r2SCAN meta-GGA gives RbKNa4H6 in C2/m an atomic volume of 17.8 Å³/atom.
HSE06 hybrid DFT predicts that Co2ZnPb in Immm (remark: doubtful: this method may have relaxed the cell to another structure than the given one) has an atomic volume of 17.5 Å³/atom.
HSE06 hybrid DFT gives CaCd2Zn2Te5 in R3m (-0.75% [0001] uniaxial strain) an atomic volume of 34.2 Å³/atom.
r²SCAN+D3(BJ) predicts that HfOI2 in Cm has an atomic volume of 24.0 Å³/atom.
DFT (PBEsol) predicts that Ti3MoRu2 in Cmmm has an atomic volume of 14.5 Å³/atom.
HSE06 hybrid DFT gives CdPbSSe in P3m1 an atomic volume of 31.7 Å³/atom.
PET-OMAD-S (machine-learned potential) predicts that Cd5S4Se in I-4 has an atomic volume of 25.4 Å³/atom.
HSE06 hybrid DFT predicts that WCu5 in R32 has an atomic volume of 12.7 Å³/atom.